Formula; Space group; Case; Functional; Result
TiNbV2N4; P3m1; -4.5% biaxial strain in the (0001) plane; DFT (PBE); "DOS within ~0.2 eV of EF 0.613 states/eV per atom; E(ε) − E(0) 72.43 meV/atom; average in-plane stress (tensile positive) -8.049 GPa"
NbWS₂Se₂; P3m1; -; DFT (LDA); DOS within ~0.2 eV of EF 0.460 states/eV per atom